First-principles data

Task: estimate the PBEsol result for a neutral Ag vacancy (next to 9 Ag and 3 Al) in Ag2Cu5Al5 in P3m1 (48-atom cell).
Answer: average DOS within approximately ±0.4 eV of the Fermi level 0.332 states/eV per atom

Q: What does vdW-DF3-opt2 give for mercury on the indium site in MgHf$_{4}$InC$_{2}$ in P-6m2, No. 187 (1 in 4) (remark: doubtful: it includes the strain energy of another functional's geometry)?
A: The substitution energy E$_{sub}$ is 0.34 eV.

Q: What does HISS give for a (0001)-oriented Fe$_{3}$Ni surface in R-3m, No. 166 (6.5 Å film)?
A: The workfunction is 3.69 eV.

Q: What does HSE12s give for a (10-10)-oriented Mg$_{2}$NiSi surface in P6$_{3}$/mmc, No. 194 (3.5 Å film) (remark: doubtful: it includes the strain energy of another functional's geometry)?
A: The E$_{surf}$ is 1.15 J m-2.

Task: estimate the EV93 result for a neutral Ne interstitial in CuMnSnSe4 in Imma (28-atom cell).
Answer: average DOS within approximately ±0.4 eV of the Fermi level 0.333 states/eV per atom, spin polarization near E$_{F}$ 44.29 %, net magnetic moment of the simulation cell (spin only) 14.97 Bohr magnetons and highest spin magnetic moment among all atomic sites 3.990 Bohr magnetons

Q: What does LDA give for germanium on the antimony site in La$_{3}$Mn$_{2}$Sb$_{3}$O$_{14}$ in R-3m, No. 166 (1 in 6)?
A: The net magnetic moment of the simulation cell (spin only) is 19 Bohr magnetons and the highest spin magnetic moment among all atomic sites is 4.770 Bohr magnetons.

Task: estimate the r2SCAN+SOC result for Sc$_{2}$HfN$_{3}$ in P-3m1, No. 164.
Answer: average DOS within approximately ±0.4 eV of the Fermi level 0.174 states/eV per atom

Task: estimate the PBEsol result for a (11-20) slab of WMoGe$_{2}$ (about 10 Å thick, with C for the outermost Ge).
Answer: ⟨d$_{NN}$⟩ 2.359 Å, vertical height h between the lowest and highest atoms 7.271 Å and nearest-neighbor distance between a substituted site and the rest of the film 2.107 Å